Compound & Symmetry & System & Theory & Remark & γ_surf [J/m2] \\
\hline
Hg1 S1 Se1 Zn1(010) & Pm & d_slab = 14.1 Å & LDA & doubtful: it includes the strain energy of another functional's geometry & 0.39 \\
As1 Co1 O4(110) & Imma & d_slab = 4.0 Å & HSE06 & - & 0.44 \\
Hf3 O1 Zn1(110) & Cmcm & d_slab = 6.4 Å & MACE-MPA-0 (machine-learned potential) & - & 1.82 \\
Co2 Ir1(001) & C2/m & d_slab = 5.8 Å & PBEsol+SOC & - & 2.67 \\
Ga1 Ir2 W1(110) & P4/mmm & d_slab = 6.0 Å & HSE06 & doubtful: it includes the strain energy of another functional's geometry & 2.90 \\
LaAuGe & P-6m2 & (11-20) surface, 11.0 Å film & PET-MAD-S 1.6 (machine-learned potential) & - & 1.19 \\
MnSbSe2Br & Pnma & (010) surface, 7.9 Å film & PBEsol & not the ground state & 0.34 \\
As1 P2 Ta3(11-20) & P-6m2 & d_slab = 5.0 Å & r²SCAN & - & 2.25 \\
Te4 Zr5(101) & I4/m & d_slab = 10.8 Å & PET-OMat-S (machine-learned potential) & - & 1.10 \\
Ag1 Ba2(010) & Pnma & d_slab = 7.1 Å & PET-MAD-S 1.6 (machine-learned potential) & - & 0.44 \\
Co1 Rh1 Ti1 Zn1(110) & F-43m & d_slab = 10.4 Å & LDA & doubtful: it includes the strain energy of another functional's geometry & 2.51 \\
HfPtAl & P-62m & (10-10) surface, 18.4 Å film & LDA & doubtful: it includes the strain energy of another functional's geometry & 2.37 \\
Hf3 N4(001) & C2/m & d_slab = 5.4 Å & HSE06 & - & 1.48 \\
Sn4GeTe5 & R-3m & (11-20) surface, 8.8 Å film & HSE06 & doubtful: it includes the strain energy of another functional's geometry & 0.18 \\
MgHfO3 & R-3 & (10-11) surface, 17.5 Å film & LDA & doubtful: it includes the strain energy of another functional's geometry & 1.73 \\
Ba5 Ca1(10-10) & P-62m & d_slab = 19.1 Å & HSE06 & doubtful: it includes the strain energy of another functional's geometry & 0.33 \\
Hf2Zr3Rh3 & Immm & (100) surface, 5.1 Å film & PET-MAD-S 1.6 (machine-learned potential) & - & 2.40 \\
Ge1 O1 Sc1(100) & P4/nmm & d_slab = 3.7 Å & r²SCAN & - & 0.93 \\
Ag2 La1 Y1(110) & P4/mmm & d_slab = 10.3 Å & r²SCAN & - & 0.92 \\
Hf6 V1 Zn5(010) & Cmmm & d_slab = 13.9 Å & r²SCAN & doubtful & 1.81 \\
Ba1 Co1 Nd2 O5(100) & Immm & d_slab = 3.7 Å & PBEsol & - & 0.92 \\
Ni2 Pd1 Sn4(001) & C2/m & d_slab = 10.1 Å & r²SCAN & - & 1.03 \\
Ag1 Nb1 Zr2(110) & P4/mmm & d_slab = 4.8 Å & LDA & doubtful: it includes the strain energy of another functional's geometry & 1.91 \\
Pd8Si2P & C2/m & (110) surface, 11.6 Å film & r²SCAN & - & 1.59 \\